When B substituting for N in Ti4SnSiN2 (P-6m2) (1 in 8) is calculated with PBEsol, the mean density of states in a window of roughly ±0.4 eV centred on E<sub>F</sub> is 0.528 states/eV per atom.